Simulation summary

Q: What does optB86b-vdW give for Ba5Pb2Te4 (R-3m, rhombohedral)?
A: The V/N is 41 Å3/atom.